Computed values

HSE06 run on Au1 Bi1 Mg1 (space group P3m1, No. 156) finished: calculated band gap = 0.00 eV
SG4 run on B1 In3 P4 (space group Amm2, No. 38) finished: formation energy per atom = 0.06 eV per atom
PBEsol run on Al1 Ga1 S1 Te2 (space group Cc, No. 9) finished: electron band mass = 0.36 m0
r2SCAN+D3(BJ) run on Mo1 S1 Se3 Ti1 (space group P3m1, No. 156) finished: D(E) averaged from about 0.2 eV below to about 0.2 eV above E_F = 0.298 states/eV per atom
optB88-vdW run on thortveitite-type Sc2Ge2O7 (space group C2/m) finished: cell volume per atom = 12.7 Å³/atom
PBEsol run on InTaO4 (space group Cmmm), -1% uniaxial strain along [100] finished: lowest optical-branch frequency at the BZ center (negative for an imaginary mode) = 25.91 1/cm, direction-averaged lattice contribution to the thermal conductivity at room temperature = 9.896 W m⁻¹ K⁻¹, orientation-averaged phonon thermal conductivity at room temperature for isotopically pure material = 9.903 W m⁻¹ K⁻¹
HSE06 run on Co1 Cu2 Ru2 (space group Immm, No. 71) (remark: doubtful: it relaxed to a cell whose proportions differ from the given one's by over 8%) finished: total magnetic moment per atom = 1.25 μB/atom
LDA run on AlVO4 (space group F-43m) (remark: without LO-TO splitting) finished: highest Γ-point phonon frequency = 1057 1/cm
mBEEF run on Hf1 In1 Sn1 (space group Cmcm, No. 63) finished: D(E) averaged from about 0.2 eV below to about 0.2 eV above E_F = 0.472 states/eV per atom
MACE-MPA-0 (machine-learned potential) run on Co1 Ni3 (space group R-3m, No. 166), under biaxial strain of +2.4% in the (0001) plane finished: lowest optical-branch frequency at the BZ center (negative for an imaginary mode) = 107.1 1/cm
HSE06 run on C2 Y3 (space group C2/m, No. 12) finished: calculated band gap = 0.00 eV
SevenNet-l3i5 (machine-learned potential) run on La1 Y3 (space group P-6m2, No. 187) finished: lowest optical-branch frequency at the BZ center (negative for an imaginary mode) = 35.94 1/cm
LDA run on BaSi2 (space group P4332), -1% biaxial strain in the (111) plane finished: lowest optical-branch frequency at the BZ center (negative for an imaginary mode) = 56.75 1/cm
PBEsol run on Ir1 Pt3 (space group Pm-3m, No. 221) finished: cell volume per atom = 14.8 Å³/atom
SevenNet-l3i5 (machine-learned potential) run on Cd1 Cu2 Se5 Zn2 (space group R3m, No. 160) finished: formation energy per atom = -0.41 eV per atom
PBEsol run on CsGeTeS2 (space group P1), on the lattice of CsSnTeS2 (remark: doubtful) finished: one-third of the trace of the high-frequency dielectric tensor = 6.189, long-wavelength refractive index n_∞ averaged over polarisation directions = 2.488